Computed values

According to SevenNet-0 (machine-learned potential), Li2AuAs [Fm-3m] (remark: doubtful: the cell is unstable against strain in DFT) has an elastic constant C11 of 16.19 GPa, an elastic constant C12 of 57.59 GPa and an elastic constant C44 of 19.71 GPa.
According to DFT-PBE, tetragonal ordered Cd₀.₅Zn₀.₅O [No. 115] (on the lattice of MgZnO2) has an elastic constant C11 of 230.2 GPa, an elastic constant C12 of 209.0 GPa, an elastic constant C13 of 219.8 GPa, an elastic constant C33 of 197.6 GPa and an elastic constant C44 of -38.50 GPa.
According to DFT-PBE, rhombohedral ordered Sc₀.₅Ga₀.₅N [No. 166] (on the lattice of InGaN2) has an elastic constant C11 of 324.0 GPa, an elastic constant C12 of 96.46 GPa, an elastic constant C13 of 34.10 GPa, an elastic constant C33 of 347.4 GPa and an elastic constant C44 of 34.50 GPa.
According to MACE-MPA-0 (machine-learned potential), tetragonal Ca₂FeNbO₆ [No. 123] has an elastic constant C11 of 319.6 GPa, an elastic constant C12 of 91.25 GPa, an elastic constant C13 of 89.13 GPa, an elastic constant C33 of 262.1 GPa and an elastic constant C44 of -545.9 GPa.
At the PET-OMat-S (machine-learned potential) level, trigonal Sn₃S₂Se [No. 164] (on the lattice of Cd3S2Se) shows an elastic constant C11 of 153.8 GPa, an elastic constant C12 of 77.85 GPa, an elastic constant C13 of 109.6 GPa, an elastic constant C33 of 98.94 GPa and an elastic constant C44 of 74.51 GPa.
At the SevenNet-0 (machine-learned potential) level, rhombohedral ordered K₀.₅Li₀.₅Ta₀.₅Nb₀.₅O₃ [No. 146] shows an elastic constant C11 of 111.0 GPa, an elastic constant C12 of 64.15 GPa, an elastic constant C13 of 39.98 GPa, an elastic constant C33 of 188.9 GPa and an elastic constant C44 of -144.7 GPa.
According to DFT-PBEsol, BaBeTe2 [R-3m] (remark: doubtful: the cell is unstable against strain in DFT) has an elastic constant C11 of 39.23 GPa, an elastic constant C12 of 54.47 GPa, an elastic constant C13 of 33.96 GPa, an elastic constant C33 of 93.36 GPa and an elastic constant C44 of 14.65 GPa.
According to PET-MAD-S 1.6 (machine-learned potential), GaBAsSb [P3m1] (remark: doubtful: it relaxed to a cell whose proportions differ from the given one's by over 8%) has an elastic constant C11 of 139.5 GPa, an elastic constant C12 of 56.52 GPa, an elastic constant C13 of 11.78 GPa, an elastic constant C33 of 37.52 GPa and an elastic constant C44 of -7.30 GPa.